Computed values

With PET-OMat-S (machine-learned potential), we obtain for the (001) surface of LiFeSn2O6 (space group C2/c) (5.5 Å film) (remark: not the ground state) a specific surface energy of 0.98 J m⁻².
With LDA, we obtain for the (110) surface of VMnRuCo (space group F-43m) (6.2 Å film) (remark: doubtful: it includes the strain energy of another functional's geometry) a specific surface energy of 2.97 J m⁻².
Calculations on a Ga2NbTa2(100) slab (space group P4/mbm) (10.3 Å thin film) with WC (remark: doubtful: it includes the strain energy of another functional's geometry) yield a specific surface energy of 2.91 J m⁻².
Calculations on an Ag6Au7(10-11) slab (space group R-3m) (4.6 Å thin film) with vdW-DF-C09 (remark: doubtful: it includes the strain energy of another functional's geometry) yield a specific surface energy of 1.36 J m⁻².